tetragonal TiTaN2 in P4/mmm
functional: DFT-r2SCAN
mean net atomic charge of Ti from Bader analysis: 1.73 e
mean net atomic charge of Ta from Bader analysis: 2.09 e
mean net atomic charge of N from Bader analysis: -1.91 e

rhombohedral Na2MnGeBr6 in R3
functional: DFT-HSE06
calculated min. direct gap: 3.70 eV

monoclinic K2UTiS6 in Cm
functional: DFT-r2SCAN
volume: 24.3 A^3/atom

Hg2NBr in P63/mmc
functional: r2SCAN+rVV10
m_h (∥ ab): 0.82 m_0
hole effective mass along the c axis: 1.4 m_0